Calculated properties

BaZnO2 in Cmcm, -1% biaxial strain in the (001) plane by PBEsol → E$_{strain}$ 2.596 meV/atom, direction-averaged in-plane stress σ$_{ip}$ (positive for tension) -2.402 GPa
zincblende SiGe in F$\bar{4}$3m, ε$_{biax}$ = +2% in the (110) plane, all other strains zero by r2SCAN → E$_{strain}$ 10.62 meV/atom, direction-averaged in-plane stress σ$_{ip}$ (positive for tension) 3.947 GPa
Hf2 N4 Nb3 in P$\bar{3}$m1 by PBEsol → lowest Γ-point phonon frequency excluding acoustic modes (imaginary reported as negative) 59.35 cm-1
Al6 Ni1 Ru5 in P4/mmm by PBEsol → formation energy -0.65 eV/atom
Pt3 Rh1 in P$\bar{6}$m2, using the Pt$_3$Au cell parameters by HSEsol → density of states within about 0.2 eV of the Fermi energy 0.611 states/eV per atom, spin polarization around the Fermi energy -50.27 %, largest single-site spin moment (m$_{max}$) 1.639 μ_B
O12 V6 W1 in R$\bar{3}$, using the In$_6$WO$_{12}$ cell parameters by PBEsol (remark: doubtful: this method may have relaxed the cell to another structure than the given one; without LO-TO splitting) → ω$_{max}$(Γ) 616 cm-1
Mg1 Na2 Se4 Zr1 in P2/m, -0.5% (010) biaxial strain by r2SCAN (remark: without LO-TO splitting) → ω$_{max}$(Γ) 275 cm-1
Al1 Cr2 Mn3 in P4/mmm, +3% (001) biaxial strain by PBEsol → density of states within about 0.2 eV of the Fermi energy 0.778 states/eV per atom, E$_{strain}$ 30.71 meV/atom, direction-averaged in-plane stress σ$_{ip}$ (positive for tension) 14.05 GPa
Al6 Ge2 Ru1 in P$\bar{6}$2m by TM → formation energy -0.19 eV/atom
Au2 Sb1 Sn1 in R$\bar{3}$m, -1.5% (11$\bar{2}$0) biaxial strain by HSE12s → density of states within about 0.2 eV of the Fermi energy 0.399 states/eV per atom, ⟨v$_F$⟩ 11.15 10⁵ m/s, E$_{strain}$ 2.940 meV/atom, direction-averaged in-plane stress σ$_{ip}$ (positive for tension) -1.361 GPa
B1 N1 in Fmm2, -2% (010) biaxial strain by DD-PBE0 → calculated energy gap 5.41 eV; vs expt.: unstrained B1 N1 (hexagonal, P63/mmc): band gap 6.5 eV (approximate value)
As1 Ga3 P2 in C222 by PET-OMAD-S (machine-learned potential) → average lattice thermal conductivity at room temperature 29.57 W/m·K, direction-averaged lattice contribution to the thermal conductivity at room temperature with every element isotopically pure 30.25 W/m·K
S3 Te1 Zn4 in I$\bar{4}$2m by r²SCAN+D4 → static relative permittivity 9.2
BaGa3Cd in I4mm by HSE06 → calculated energy gap 0.00 eV
C1 Mo1 in P2$_1$/m by LDA (VWN) → density of states within about 0.4 eV of the Fermi energy 0.478 states/eV per atom
Ta5 W2 in R$\bar{3}$m by r2SCAN → lattice parameter along the a axis 4.631 angstrom, cell parameter along the c axis 19.60 angstrom, calculated density 17.41 g/cm³, average nearest-neighbour interatomic distance 2.744 angstrom
CdI2-type HfSe$_2$, +1.6% strain applied along the [1$\bar{1}$00] axis by DD-PBE0 → calculated energy gap 1.03 eV; vs expt.: unstrained HfSe2 (CdI2 type, P-3m1): band gap 1.13 eV (indirect, optical absorption)
Ag1 Au1 Zr2 in Pmmm by HSE06 (remark: doubtful: it relaxed to a cell whose proportions differ from the given one's by over 8%) → B$_0$ 116 GPa
Al1 N2 Sc1 in R$\bar{3}$m by MACE-MPA-0 (machine-learned potential) → cell volume per atom 10.0 Å³ per atom
Co1 Ga2 in P4/mmm by PBEsol → resistivity ρ at 300 K 9.4 uOhm cm
S1 Se1 Sn1 Zn1 in P2/m by r2SCAN → calculated density 5.685 g/cm³, average nearest-neighbour interatomic distance 2.702 angstrom, lattice parameter along the a axis 6.784 angstrom, b lattice parameter 3.930 angstrom, cell parameter along the c axis 6.841 angstrom, cell angle beta (conventional cell) 109.1 degrees
Cu2 Mg1 Se1 Si1 Te3 in Cm, +0.75% (001) biaxial strain by r2SCAN → cell volume per atom 26.4 Å³ per atom
As3 Ga1 In3 N1 in R3m by HSE06 → calculated energy gap 0.00 eV
C1 N2 Nb1 W2 in Cm by PBEsol → formation energy -0.67 eV/atom